Task: estimate the HSE06 result for Al2GeS [I-42d].
Answer: theoretical minimum vertical gap between the valence and conduction bands 2.13 eV